DFT results

Task: estimate the rev-vdW-DF2 result for cubic Ag3Pt (Pm-3m).
Answer: cell volume per atom 17 A^3/atom

Task: estimate the DFT (PBE) result for IrO2 (P42/mnm).
Answer: calculated energy band gap 0.0 eV
As measured, IrO2 (P42/mnm) has a band gap of 0 eV (rutile, metallic, no gap).

Task: estimate the DFT-LDA result for a (010)-oriented monoclinic Li3AlGa2S3Se3 surface (Cm) (film thickness 11.0 Å).
Answer: calculated minimum direct band gap 2.206 eV

Task: estimate the DFT (PBE) result for the (100) surface of ZrO2 (P42/nmc) (9.0 Å film) (remark: doubtful: it includes the strain energy of another functional's geometry).
Answer: surface energy σ 1.3 J/m^2
Experiment gives ZrO2 (tetragonal, P42/nmc) a mean surface energy of 0.9 J/m² (powder, nanostructure, surface enthalpy, nanocrystalline, area from XRD crystallite size, oxide melt solution calorimetry).

Q: What does DFT (PBE) give for the (110) surface of CsCl-type LaHg (Pm-3m) (8.3 Å film)?
A: The density of states within about 0.2 eV of the Fermi energy is 1.220 states/eV per atom.

Task: estimate the DFT (r2SCAN) result for a substitutional Pb impurity at the Ca site (Pb_Ca) in orthorhombic Ca2NiH4 (Cmmm) (site fraction 1/8).
Answer: density of states within about 0.4 eV of the Fermi energy 0.273 states/eV per atom

Task: estimate the HSE06@PBE result for a two-dimensional crystal of tetragonal PbSnO2 (P4/nmm) (3-layer-thick film).
Answer: calculated minimum direct band gap 2.348 eV

Q: What does DFT (r2SCAN) give for neutral antisite Ti on the Al sublattice (Ti_Al) in cubic Ti3AlN4 (P-43m) (32-site supercell)?
A: The density of states within about 0.4 eV of the Fermi energy is 0.444 states/eV per atom.